1. rutile GeO2 (P42/mnm, #136), Ge-site Y, charge 0, spin 1/2, about Cs symmetry, nucleus: Y with 8 O at 2.05 to 3.02 Å, part of the defect, 2.3 Å from the atom with the most spin: r²SCAN on HSE06 geometries net spin on the atom (in its Voronoi cell) -0.005 electrons
2. wurtzite AlN (P63mc), Hf on Al's site next to Mg on Al's site, charge -1, spin 1/2, about Cs symmetry, nucleus: Hf with 5 N at 2.04 to 2.92 Å, part of the defect and with the most spin: DD-PBE0 on HSE06 geometries net spin on the atom (in its Voronoi cell) 0.312 electrons
3. cubic diamond (C), Ge–vacancy pair (Va_C–Ge_C), charge +1, spin 1/2, about C2h symmetry, nucleus: Ge with 6 C at 2.02 to 2.04 Å, part of the defect, 2.02 Å from the atom with the most spin: PBEsol on HSE06 geometries net spin on the atom (in its Voronoi cell) 0.014 electrons
4. 4H-SiC (P63mc, #186), P–B defect pair (P_Si–B_C), 4H polytype, charge +1, spin 1/2, on the quasi-cubic site of C and the quasi-cubic site of Si, about C1 symmetry, nucleus: Si with 4 C at 1.88 to 1.91 Å, 4.78 Å from the atom with the most spin, mean of 2 alike: r²SCAN on HSE06 geometries net spin on the atom (in its Voronoi cell) 0.011 electrons